Formula  System  Method  Remark  Result
polar orthorhombic (Pca21) HfO2 with Cr on 12.5% of the cation sites and compensating vacancies on 3.12% of the O sites  stress-free, one quasi-random Hf28Cr4O62 cell  r2SCAN+rVV10  -  mean static permittivity (at fixed strain) 20.7; static permittivity along the long axis a (at fixed strain) 19.0; static permittivity along b (at fixed strain) 21.0; static permittivity along the polar axis c (at fixed strain) 22.2
HfO2 in the tetragonal P42/nmc structure with Dy replacing 6.25% of the cations, charge-balanced by vacancies on 1.56% of the O sites  0 GPa, Hf30Dy2O63 quasirandom supercell, single configuration  HSE  the same calculation in r2SCAN+rVV10 missed its lab check; the tetragonal cell is distorted, and is tetragonal only on average; linear only in small fields  mean static permittivity (at fixed strain) 38.3; lowest principal static permittivity (at fixed strain) 20.7; middle principal static permittivity (at fixed strain) 39.5; highest principal static permittivity (at fixed strain) 54.8
anatase-phase TiO2 in which carbon replaces 1 of the titanium atoms in 8 formula units  stress-free, space group P1, the ideal anatase cell's axes a ≤ b, single domain at 0 K and fixed strain  GGA-PBEsol  the same calculation in r2SCAN+rVV10 missed its lab check; the cell is polar, so this may be a frozen ferroelectric's response  mean static permittivity 34.7; static permittivity along a 36.7; static permittivity along b 44.4; static permittivity along c 22.9
strontium-doped ZrO2 in the polar Pca2_1 phase, Sr on 3.12% of cation sites with compensating V_O on 1.56% of O sites  (001) film, biaxial strain ε = +3%, one quasi-random cation arrangement in a Zr31SrO63 cell  GGA-PBEsol  not checked against measurements  mean static permittivity (at fixed strain) 31.5; static permittivity normal to the film (at fixed strain) 33.3; mean optical permittivity 5.42; static permittivity along the long axis a (at fixed strain) 24.3; static permittivity along b (at fixed strain) 37.0; static permittivity along the polar axis c (at fixed strain) 33.3
Ga/Cl co-substituted anatase TiO2 with 1 Ga on the Ti sublattice and 1 Cl on the O sublattice per 8 f.u.  most stable of the configurations tested, unstressed P1 structure, axes as in ideal anatase with a ≤ b, single-domain constant-strain values at 0 K  r2SCAN+rVV10 with PBEsol's Born charges and ε∞  this method missed its lab check  mean static permittivity 21.9; static permittivity along a 28.0; static permittivity along b 17.2; static permittivity along c 20.6
monoclinic (P21/c) Hf0.5Zr0.5O2 with Se on 3.12% of the anion sites  0 GPa, Hf16Zr16O62Se2 quasirandom supercell, single configuration  GGA-PBEsol  -  mean static permittivity (at fixed strain) 21.3; lowest principal static permittivity (at fixed strain) 17.1; middle principal static permittivity (at fixed strain) 22.7; highest principal static permittivity (at fixed strain) 24.0
polar orthorhombic (Pca21) Hf0.5Zr0.5O2 with Ce on 6.25% of the cation sites  (001) film at 0% biaxial strain, one quasi-random Hf15Zr15Ce2O64 cell  r²SCAN  not checked against measurements  mean static permittivity (at fixed strain) 24.9; static permittivity normal to the film (at fixed strain) 26.3; mean optical permittivity 5.01; static permittivity along the long axis a (at fixed strain) 21.5; static permittivity along b (at fixed strain) 26.9; static permittivity along the polar axis c (at fixed strain) 26.3
polar orthorhombic (Pca21) ZrO2  (111) film, biaxial in-plane strain of -3%  r2SCAN+rVV10  not checked against measurements  mean static permittivity (at fixed strain) 23.7; static permittivity normal to the film (at fixed strain) 25.4; mean optical permittivity 5.08; static permittivity along the long axis a (at fixed strain) 19.9; static permittivity along b (at fixed strain) 24.2; static permittivity along the polar axis c (at fixed strain) 27.1
rutile-type TiO2–SiO2 superlattice with (100) interfaces  layers alternately 3 and 3 cation planes thick, stress-free, space group P2/m, axes in the ideal rutile setting, mechanically clamped single-domain response at 0 K  r2SCAN+rVV10 with PBEsol's Born charges and ε∞  this method missed its lab check; undoped rutile TiO2 comes out much too soft  mean static permittivity 42.9; static permittivity normal to the layers 22.9; static permittivity along a 22.9; static permittivity along b 30.3; static permittivity along c 75.5
ZrO2:(Ga,Ta) in the polar Pca2₁ phase, on 3.12% and 3.12% of cation sites respectively  0 GPa, Zr30GaTaO64 quasirandom supercell, single configuration  LDA  -  mean static permittivity (at fixed strain) 25.1; static permittivity along the long axis a (at fixed strain) 21.4; static permittivity along b (at fixed strain) 27.3; static permittivity along the polar axis c (at fixed strain) 26.5
tetragonal HfO2 (P42/nmc) whose O sites are 4.69% vacant, uncompensated  no external stress, supercell composition Hf32O61  r2SCAN+rVV10  this method missed its lab check; the cell is held, and may deform if free  mean static permittivity (at fixed strain) 69.8; lowest principal static permittivity (at fixed strain) 17.6; middle principal static permittivity (at fixed strain) 90.8; highest principal static permittivity (at fixed strain) 101.1
anatase TiO2 supercell of 16 formula units with 1 O replaced by N and 1 H added interstitially  lowest arrangement found, stress-free, space group Pm, the ideal anatase cell's axes a ≤ b, single domain at 0 K and fixed strain  LDA  the same calculation in r2SCAN+rVV10 missed its lab check  mean static permittivity 43.3; static permittivity along a 50.0; static permittivity along b 52.6; static permittivity along c 27.4
orthorhombic Pca21 ZrO2 in which Ge occupies 12.5% of the cation sites as a cluster of neighbouring dopants  no external stress, supercell composition Zr28Ge4O64  GGA-PBEsol  -  mean static permittivity (at fixed strain) 28.1; static permittivity along the long axis a (at fixed strain) 21.4; static permittivity along b (at fixed strain) 29.3; static permittivity along the polar axis c (at fixed strain) 33.6
SrHfO3 in its perovskite form  (001)-oriented film under -2% biaxial strain, space group P21/m, pseudocubic axes with a ≤ b, single domain, 0 K, constant strain  r2SCAN+rVV10 with PBEsol's Born charges and ε∞  not checked against measurements  mean static permittivity 26.7; static permittivity normal to the film 32.7; static permittivity along a 23.6; static permittivity along b 23.8; static permittivity along c 32.7
Sn-doped monoclinic Hf0.5Zr0.5O2 (P21/c) with 12.5% of cation sites substituted  0 GPa, Hf14Zr14Sn4O64 quasirandom supercell, single configuration  GGA-PBEsol  -  mean static permittivity (at fixed strain) 19.1; lowest principal static permittivity (at fixed strain) 15.8; middle principal static permittivity (at fixed strain) 19.7; highest principal static permittivity (at fixed strain) 21.8
monoclinic (P21/c) ZrO2 with Y on 12.5% of the cation sites and compensating vacancies on 3.12% of the O sites, with the dopants filling adjacent cation planes in turn, normal to the polar phase's a axis  no external stress, supercell composition Zr28Y4O62  LDA  -  mean static permittivity (at fixed strain) 18.7; mean optical permittivity 5.10; lowest principal static permittivity (at fixed strain) 15.8; middle principal static permittivity (at fixed strain) 19.5; highest principal static permittivity (at fixed strain) 20.9
beryllium-doped Hf0.5Zr0.5O2 in the polar Pca2_1 phase, Be on 3.12% of cation sites with compensating V_O on 1.56% of O sites  (001) film, biaxial strain ε = +2%, one quasi-random cation arrangement in a Zr16Hf15BeO63 cell  r2SCAN+rVV10  not checked against measurements  mean static permittivity (at fixed strain) 24.8; static permittivity normal to the film (at fixed strain) 25.9; mean optical permittivity 4.79; static permittivity along the long axis a (at fixed strain) 20.6; static permittivity along b (at fixed strain) 28.0; static permittivity along the polar axis c (at fixed strain) 25.9
aluminum-doped HfO2 in the polar Pca2_1 phase, Al on 6.25% of cation sites with compensating V_O on 1.56% of O sites  (001) film, biaxial strain ε = -3%, one quasi-random cation arrangement in a Hf30Al2O63 cell  LDA  not checked against measurements  mean static permittivity (at fixed strain) 21.5; static permittivity normal to the film (at fixed strain) 25.3; mean optical permittivity 5.09; static permittivity along the long axis a (at fixed strain) 17.9; static permittivity along b (at fixed strain) 21.3; static permittivity along the polar axis c (at fixed strain) 25.3
HfO2 in the tetragonal P42/nmc structure with Sr replacing 3.12% of the cations, charge-balanced by vacancies on 1.56% of the O sites  polar-phase (111) in-plane lattice, ε∥ = +3%, this phase in its lowest-energy epitaxial orientation, single quasirandom Hf31SrO63 supercell  r²SCAN  the same calculation in r2SCAN+rVV10 missed its lab check; the tetragonal cell is distorted, and is tetragonal only on average  mean static permittivity (at fixed strain) 25.5; static permittivity normal to the film (at fixed strain, with its fourfold axis at about 55° to the film's normal) 21.6; lowest principal static permittivity (at fixed strain) 20.6; middle principal static permittivity (at fixed strain) 26.0; highest principal static permittivity (at fixed strain) 30.1
polar orthorhombic (Pca21) Hf0.5Zr0.5O2 with C on 12.5% of the cation sites  stress-free, one quasi-random Hf14Zr14C4O64 cell  r2SCAN+rVV10  linear only in small fields  mean static permittivity (at fixed strain) 22.0; static permittivity along the long axis a (at fixed strain) 17.9; static permittivity along b (at fixed strain) 21.1; static permittivity along the polar axis c (at fixed strain) 27.0
tetragonal (P42/nmc) HfO2 with Ca on 3.12% of the cation sites and compensating vacancies on 1.56% of the O sites  stress-free, one quasi-random Hf31CaO63 cell  r2SCAN+rVV10  this method missed its lab check; linear only in small fields; functionals disagree widely  mean static permittivity (at fixed strain) 61.4; lowest principal static permittivity (at fixed strain) 19.4; middle principal static permittivity (at fixed strain) 68.1; highest principal static permittivity (at fixed strain) 96.9
P42/nmc-phase HfO2 with 12.5% Al and 6.25% Ge cation substitution, compensated by vacancies on 3.12% of the O sites  0 GPa, Hf26Al4Ge2O62 quasirandom supercell, single configuration  LDA  the same calculation in r2SCAN+rVV10 missed its lab check; the tetragonal cell is distorted, and is tetragonal only on average  mean static permittivity (at fixed strain) 23.7; lowest principal static permittivity (at fixed strain) 19.2; middle principal static permittivity (at fixed strain) 24.3; highest principal static permittivity (at fixed strain) 27.4
P42/nmc-phase ZrO2 with 6.25% La and 3.12% Ce cation substitution, compensated by vacancies on 1.56% of the O sites  0 GPa, Zr29La2CeO63 quasirandom supercell, single configuration  HSE  the same calculation in r2SCAN+rVV10 missed its lab check; the tetragonal cell is distorted, and is tetragonal only on average  mean static permittivity (at fixed strain) 39.3; lowest principal static permittivity (at fixed strain) 22.9; middle principal static permittivity (at fixed strain) 41.0; highest principal static permittivity (at fixed strain) 54.1
anatase TiO2 with 5 Zr for Ti in 8 formula units  one quasi-random cell, stress-free, space group P2, the ideal anatase cell's axes a ≤ b, single domain at 0 K and fixed strain  LDA  the same calculation in r2SCAN+rVV10 missed its lab check  mean static permittivity 22.8; static permittivity along a 25.4; static permittivity along b 25.4; static permittivity along c 17.8